Simulation summary

formula & system & theory & remark & mean cation Bader charge in cation plane 1 [e] & mean cation Bader charge in cation plane 2 [e] & mean cation Bader charge in cation plane 3 [e] & mean cation Bader charge in cation plane 4 [e] & mean cation Bader charge in cation plane 5 [e] & mean cation Bader charge in cation plane 6 [e] \\
\hline
wurtzite-phase Ga$_{0.67}$Sc$_{0.33}$N (0001) layer between two grounded N-terminated MoN (0001) contacts & 8 cation planes thick, ordered alloy with zigzag chains of the rarer cation, NiAs-type MoN strained to fit the film, abrupt single-domain model, planes counted from the interface that the polarization points away from & r2SCAN+rVV10 & not checked against measurements; an electrode reconstructed & 1.72 & 1.71 & 1.70 & 1.70 & 1.69 & 1.70 \\